Computed values

Compound & System & Theory & Minimum adsorbate–surface C–Rh distance [Å] & Maximum C-C bond length within the adsorbate [Å] \\
\hline
cod adsorbed on Rh(100) & cod: 1,5-cyclooctadiene & rev-vdW-DF2 & 2.12 & 1.54 \\